Calculations on Se in dilute solid solution in fluorite-type cobalt disilicide with r2SCAN yield a heat of solution of Se of 1.11 eV, a heat of solution of Se at saturation of 1.76 eV and a change of volume by one atom of Se of 4.4 Å³.
With r2SCAN, we obtain for Se in dilute solid solution in Nb<sub>2</sub>V<sub>2</sub>C<sub>3</sub> (C2/m) a heat of solution of Se of 2.37 eV, a heat of solution of Se at saturation of 4.16 eV and a change of volume by one atom of Se of 9.6 Å³.